* PdCu₈ (I4/mmm), (100) surface, 11.5 Å film: r2SCAN meta-GGA work function 4.47 eV
* NbW₃Si₈ (P4/mmm): optB88-vdW N(E) within ~0.4 eV of EF 0.206 states/eV per atom
* Ti3TaNb2GeSi2 (Amm2): PET-MAD-S 1.6 (machine-learned potential) transverse wave speed cT in a polycrystalline solid 3.450 km s⁻¹, elastic Debye temperature θD 453.8 K
* Ra2LuSbO6 (Fm-3m), neutral O interstitial, 30-atom cell: r2SCAN meta-GGA total spin moment per cell 2 Bohr magnetons, largest single-site spin moment (m_max) 1.238 Bohr magnetons
* Zr₃Pt₂AuAl₃ (P6̄2m): HSE12s N(E) within ~0.2 eV of EF 0.385 states/eV per atom
* Hf₈Al (I4/mmm), (110) surface, 13.2 Å film: r2SCAN meta-GGA average nearest-neighbour interatomic distance 3.010 Å, slab thickness d between the centres of the outermost atoms 10.88 Å, minimum interatomic distance 2.955 Å
* HfZrSSe₃ (P3̄m1), neutral zirconium on the hafnium site, 48-atom cell, from the pure elements: optB88-vdW (remark: doubtful: it includes the strain energy of another functional's geometry) formation energy E_f 0.13 eV
* CaTaGe (P4/nmm): DFT (PBEsol) wavenumber of the lowest-lying optical phonon at the Brillouin zone centre (negative if imaginary) 122.5 1/cm
* PtNi₂ (C2/m), (100) surface, 7.7 Å film: DFT (PBEsol) net spin moment 0.64 μB/atom
* ZrTiPd (P4/mmm), (101) surface, 12.2 Å film: HSE06 hybrid DFT (remark: doubtful: it includes the strain energy of another functional's geometry) E_surf 2.04 J/m^2
* VNbO₄ (Pmma): r2SCAN meta-GGA volume per atom 17.9 Å^3/atom
* ScBiSb₂Se₆ (Cm), free-standing 2D crystal, 1 layer: r2SCAN+rVV10 hole eff. mass (directional harmonic avg.) 0.992 m_0
* ZnCdAs₂O₇ (P1): r2SCAN meta-GGA enthalpy of formation -1.47 eV per atom
* Sr3Zn3Ga (P-1), (110) surface, 8.4 Å film: MS0 work function 2.42 eV
* CuAlSSe (Cc), (010) surface, 3.8 Å film: r2SCAN meta-GGA theoretical E_gap 2.96 eV
* Cd₃ZnHg₂O₆ (C2/m): r2SCAN meta-GGA theoretical density 8.606 g cm⁻³, average nearest-neighbour interatomic distance 2.053 Å, cell length a 5.882 Å, lattice parameter b 10.38 Å, lattice parameter c 5.707 Å, cell angle beta (conventional cell) 94.91 degrees
* CuSiO₃ (P2₁/m), cobalt at the copper position, 1 in 6: PBEsol+DMFT (remark: not the ground state) max. long-lived d moment (PM state) 2.870 Bohr magnetons, largest instantaneous d-shell moment m_inst 2.896 Bohr magnetons
* MgYRh (P6̄2m), (101̄0) surface, 12.5 Å film: HSE06 hybrid DFT theoretical E_gap 0.00 eV
* Ta3V2C5 (R-3m), neutral C vacancy (next to 6 V), 40-atom cell: PBEsol+DMFT max. long-lived d moment (PM state) 0.163 Bohr magnetons, largest instantaneous d-shell moment m_inst 1.768 Bohr magnetons
* SrCaZn₂As₃ (P1̄), neutral zinc on the calcium site, 28-atom cell, from the pure elements: PET-OMat-S+D3(BJ) (machine-learned potential) formation energy E_f 3.21 eV
* Y4ZnGa3 (Imm2), (100) surface, 4.0 Å film: HSE06 hybrid DFT (remark: doubtful: it includes the strain energy of another functional's geometry) E_surf 1.24 J/m^2
* Sr₃GaO (Pm3̄m): MACE-MPA-0 (machine-learned potential) speed of sound (longitudinal, polycrystalline) 4.100 km s⁻¹, transverse wave speed cT in a polycrystalline solid 2.483 km s⁻¹, elastic Debye temperature θD 272.2 K
* PdAg₅ (Cmmm), gold at the palladium position, 1 in 6: SevenNet-l3i5 (machine-learned potential) substitution energy 0.11 eV
* RuIr₃ (P4/mmm), gold at the iridium position (next to 8 Ir and 4 Ru), 1 in 24: r2SCAN meta-GGA N(E) within ~0.4 eV of EF 0.896 states/eV per atom